Calculated properties

r²SCAN+rVV10//rev-vdW-DF2 run on the reaction Ni(tmeda)Cl2(g) + H2O2(g) → Ni(s) + tmeda(g) + O2(g) + 2 HCl(g), tmeda: tetramethylethylenediamine (remark: this method missed its lab check, putting depositions too far uphill) finished: ZPE-uncorrected reaction energy (electronic energies only) = 2.75 eV, free energy of reaction, ΔGr, at 200 °C and a partial pressure of 1 bar for each gas = 0.96 eV, free energy of reaction, ΔGr, at 300 °C and a partial pressure of 1 bar for each gas = 0.65 eV, free energy of reaction, ΔGr, at 400 °C and a partial pressure of 1 bar for each gas = 0.35 eV